Simulation summary

| crystal | theory | dTS(ad–Co), shortest, lowest-barrier hop [Å] | vertical distance above the clean surface's outermost atom at the saddle of the minimum-barrier hop [Å] | net Bader charge at the saddle point of the lowest-energy hopping path [e] | absolute Hirshfeld spin moment of the adatom at the saddle point of the easiest hop [Bohr magnetons] |
|---|---|---|---|---|---|
| a single Co adatom on Co(0001) under 3% of biaxial tension | RPBE | 2.24 | 1.70 | 0.02 | 2.18 |